DFT results

Within r2SCAN+rVV10, monoclinic BiSb2ScTe6 (Pm) (remark: doubtful: it includes the strain energy of another functional's geometry) is found to have a ΔHf of -0.5 eV atom⁻¹.